r2SCAN+rVV10 gives Na<sub>2</sub>MgZr<sub>2</sub>Se<sub>6</sub> (C2/m) a mean Bader charge (Na) of 0.86 e, a mean Bader charge (Mg) of 1.69 e, a mean Bader charge (Zr) of 2.09 e and a mean Bader charge (Se) of -1.26 e.
r2SCAN+rVV10 predicts that K<sub>3</sub>Tl<sub>2</sub>AgBr<sub>6</sub> (C2/m) has a mean Bader charge (K) of 0.83 e, a mean Bader charge (Tl) of 0.66 e, a mean Bader charge (Ag) of 0.55 e and a mean Bader charge (Br) of -0.73 e.
r2SCAN+U+rVV10 gives Sr<sub>2</sub>FeO<sub>3</sub>Br (P4/nmm) a mean Bader charge (Sr) of 1.58 e, a mean Bader charge (Fe) of 1.79 e, a mean Bader charge (O) of -1.39 e and a mean Bader charge (Br) of -0.78 e.
r²SCAN predicts that Sr<sub>2</sub>Ag<sub>15</sub>Zn<sub>2</sub> (R-3m) has a mean Bader charge (Sr) of 1.44 e, a mean Bader charge (Ag) of -0.21 e and a mean Bader charge (Zn) of 0.12 e.
r²SCAN gives BaC2O4·H2O (C2/m) a mean Bader charge (Ba) of 1.70 e, a mean Bader charge (H) of 0.63 e, a mean Bader charge (C) of 1.73 e and a mean Bader charge (O) of -1.28 e.
r²SCAN predicts that Ba<sub>2</sub>MgGa<sub>4</sub>Al<sub>3</sub> (P-4m2) has a mean Bader charge (Ba) of 1.17 e, a mean Bader charge (Mg) of 1.44 e, a mean Bader charge (Ga) of -1.41 e and a mean Bader charge (Al) of 0.62 e.
r²SCAN gives RhPdGa<sub>2</sub> (C2/m) a mean Bader charge (Rh) of -0.67 e, a mean Bader charge (Pd) of -0.53 e and a mean Bader charge (Ga) of 0.60 e.
r²SCAN gives MnTi<sub>3</sub>Se<sub>6</sub> (R-3) a mean Bader charge (Mn) of 1.15 e, a mean Bader charge (Ti) of 1.65 e and a mean Bader charge (Se) of -1.02 e.
r²SCAN predicts that Sc2Pt3Cu4 (C2/m) has a mean Bader charge (Sc) of 1.64 e, a mean Bader charge (Pt) of -1.02 e and a mean Bader charge (Cu) of -0.05 e.
r2SCAN+U+rVV10 predicts that C<sub>4</sub>H<sub>8</sub>MnN<sub>2</sub>O<sub>6</sub> (C2/c) has a mean Bader charge (N) of -1.36 e, a mean Bader charge (H) of 0.30 e, a mean Bader charge (Mn) of 1.61 e, a mean Bader charge (C) of 1.63 e and a mean Bader charge (O) of -1.30 e.
r²SCAN predicts that HfTi<sub>2</sub>InB (P4/mmm) has a mean Bader charge (Hf) of 1.34 e, a mean Bader charge (Ti) of 1.26 e, a mean Bader charge (In) of -1.47 e and a mean Bader charge (B) of -2.40 e.
r²SCAN predicts that CrRh6Cu (P4/mmm) has a mean Bader charge (Cr) of 1.05 e, a mean Bader charge (Rh) of -0.22 e and a mean Bader charge (Cu) of 0.26 e.